Simulation summary

tetragonal CsMnI2Br (I4cm) | r²SCAN+U+rVV10 | spacing between the uppermost valence band and the next one of like spin 0.06 eV
triclinic Na2CuSi4O10 (P-1) | r2SCAN | spacing between the uppermost valence band and the next one of like spin 0.16 eV
trigonal K3CaMn2Cl9 (P-3m1) | r²SCAN+U+rVV10 | spacing between the uppermost valence band and the next one of like spin 0.00 eV
orthorhombic CsGdCdTe3 (Cmcm) | r²SCAN+rVV10 | spacing between the uppermost valence band and the next one of like spin 0.04 eV